| Compound | Symmetry | Functional | Result |
|---|---|---|---|
| Bi5Ni6Sb | R32 | DFT (PBEsol) | crystal density 11.35 g cm⁻³; average nearest-neighbor distance 2.606 Å; unit cell dimension a 7.047 Å; unit-cell parameter c 15.50 Å; mean nearest-neighbour (NN) distance of bismuth for a coordination number of 6 2.696 Å; mean nearest-neighbour (NN) distance of antimony for a coordination number of 6 2.610 Å |
| Cd2SSeTe2Zn2 | Pm | DFT (PBEsol) | crystal density 5.523 g cm⁻³; average nearest-neighbor distance 2.526 Å; unit cell dimension a 7.382 Å; b-axis lattice constant 4.238 Å; unit-cell parameter c 14.06 Å; cell angle beta (conventional cell) 99.47 degrees |
| Mg3PbSe6Sn2 | C2/m | DFT (PBE) | crystal density 5.511 g cm⁻³; average nearest-neighbor distance 2.848 Å; unit cell dimension a 7.119 Å; b-axis lattice constant 12.33 Å; unit-cell parameter c 7.208 Å; cell angle beta (conventional cell) 109.2 degrees |
| Ta5SbAs3 | Cm | DFT (PBEsol) | crystal density 12.45 g cm⁻³; average nearest-neighbor distance 2.655 Å; unit cell dimension a 13.96 Å; b-axis lattice constant 3.405 Å; unit-cell parameter c 9.717 Å; cell angle beta (conventional cell) 133.8 degrees |
| CsK3 | Fm-3m | DFT (r2SCAN) | crystal density 1.205 g cm⁻³; average nearest-neighbor distance 4.820 Å; unit cell dimension a 11.13 Å; mean nearest-neighbour (NN) distance of cesium for a coordination number of 8 4.820 Å; mean nearest-neighbour (NN) distance of potassium for a coordination number of 8 4.820 Å |
| GeO4Sn | C2 | DFT (PBEsol) | crystal density 3.799 g cm⁻³; average nearest-neighbor distance 1.835 Å; unit cell dimension a 9.133 Å; b-axis lattice constant 5.311 Å; unit-cell parameter c 9.207 Å; cell angle beta (conventional cell) 91.44 degrees |
| Se2Te | P1 | DFT (PBE) | crystal density 5.251 g cm⁻³; average nearest-neighbor distance 2.516 Å; mean nearest-neighbour (NN) distance of tellurium for a coordination number of 2 2.636 Å; mean nearest-neighbour (NN) distance of selenium for a coordination number of 2 2.546 Å |
| zinc metagermanate (ZnGeO3) | C2/m | DFT (PBEsol) | crystal density 5.888 g cm⁻³; average nearest-neighbor distance 1.885 Å; unit cell dimension a 11.57 Å; b-axis lattice constant 2.974 Å; unit-cell parameter c 6.276 Å; cell angle beta (conventional cell) 103.6 degrees |
| PdRu3 | Imm2 | DFT (PBEsol) | crystal density 12.51 g cm⁻³; average nearest-neighbor distance 2.623 Å; unit cell dimension a 2.709 Å; b-axis lattice constant 8.597 Å; unit-cell parameter c 4.671 Å; mean nearest-neighbour (NN) distance of ruthenium for a coordination number of 12 2.678 Å |
| Ba4NP3Pd8Sb4 | I4mm | DFT (PBEsol) | crystal density 7.503 g cm⁻³; average nearest-neighbor distance 2.592 Å; unit cell dimension a 8.586 Å; unit-cell parameter c 11.98 Å; mean nearest-neighbour (NN) distance of phosphorus for a coordination number of 5 2.478 Å; mean nearest-neighbour (NN) distance of nitrogen for a coordination number of 5 2.254 Å |
| NaLaHfSnO6 | I-4 | DFT (r2SCAN) | crystal density 7.074 g cm⁻³; unit cell dimension a 5.643 Å; mean nearest-neighbour (NN) distance of hafnium for a coordination number of 6 2.056 Å; mean nearest-neighbour (NN) distance of tin for a coordination number of 6 2.053 Å |
| As8Cd3Zn | C222 | DFT (PBEsol) | crystal density 5.877 g cm⁻³; average nearest-neighbor distance 2.510 Å; unit cell dimension a 10.98 Å; b-axis lattice constant 11.25 Å; unit-cell parameter c 4.583 Å; mean nearest-neighbour (NN) distance of cadmium for a coordination number of 4 2.688 Å |